Computed values

- gaseous Ni(MeCp)2, name: bis(methylcyclopentadienyl)nickel: ωB97X-D3(BJ) zero-point energy 6.097 eV
- gaseous WFCl4, name: tetrachlorofluorotungsten: ωB97X-D3(BJ) lowest Hirshfeld spin population on one Cl atom 0.05, highest Hirshfeld spin population on one Cl atom 0.09
- AlN in P6$_3$mc, hexagonal, wurtzite structure, in shear on (10-10) along [0001], other stresses relaxed: r2SCAN (remark: past the first instability in r2SCAN) distance between the Al-N neighbours that the load stretches most (at 28% shear strain) 2.032 Å, distance between the Al-N neighbours that the load stretches most (at 31.5% shear strain) 2.037 Å, distance between the Al-N neighbours that the load stretches most (at 32.4% shear strain) 2.036 Å, distance between the Al-N neighbours that the load stretches most (at 33.2% shear strain) 2.009 Å
- gas-phase reaction [InFCl2]2 → 2 InFCl2: ωB97M-V//PBE0-D3(BJ) dissociation enthalpy at 298 K 196.6 kJ/mol, Gibbs energy of reaction at 298 K and 1 bar 139 kJ/mol, Gibbs energy of reaction at 500 K and 1 bar 98 kJ/mol, Gibbs energy of reaction at 700 K and 1 bar 56 kJ/mol
- bare Ru(0001), reaction RuO4 → RuO3* + O* at a full inhibitor layer of benzotriazole (bound by benzotriazole → C6H5N3*; 1.9 per nm²), 1.57 nm² cell: r²SCAN+rVV10 (remark: not checked against measurements; from a constrained structure, not a true saddle) transition-state energy (relative to the separated reactants) -4.88 eV, shift of the transition-state energy by the inhibitor (inhibited less uninhibited surface, each at its best site) 0.38 eV
- low-density a-InGaZnO$_4$ (ρ = 5.53 g/cm³), O atom (of a hydroxyl; neighbours Ga at 1.91 Å (which has 5 O), In at 2.18 Å (5 O); H at 0.973 Å; 0.97 Å from the defect) at interstitial H (charge -1; as a hydroxyl; nearest metals Ga at 2.4 Å, In at 2.8 Å, In at 2.8 Å, Ga at 2.9 Å and Zn at 2.9 Å): r2SCAN (remark: such values missed their lab check; a learned potential made the glass; it may ionize in a larger cell; metals trap two of the electrons, and in HSE06 such forms are almost never as stable as charge +1; includes a lasting rearrangement of the glass) quadrupole coupling C_Q of ¹⁷O -6.40 MHz, field-gradient asymmetry η 0.55
- calcium-doped monoclinic Hf$_{0.5}$Zr$_{0.5}$O$_2$, S.G. P21/c, 3.12% cation-site doping, O-site vacancies 1.56% compensating and 1.56% uncompensated, stress-free, one quasi-random Zr16Hf15CaO62 cell: r2SCAN (remark: not checked against measurements) energy relative to the polar Pca21 phase -40.6 meV per formula unit
- gaseous CrO(OH), name: hydroxooxochromium: binary-encounter-Bethe (BEB) theory on Hartree-Fock orbitals with an ωB97M-V threshold (remark: not checked against measurements; its ionization threshold is unsure; Hartree-Fock's electronic state may differ from DFT's) total electron-impact ionization cross section at 70 eV 5.96 Å², total electron-impact ionization cross section at 100 eV 6.21 Å², total electron-impact ionization cross section at 200 eV 5.54 Å², total electron-impact ionization cross section at 500 eV 3.60 Å², total electron-impact ionization cross section at 1000 eV 2.28 Å²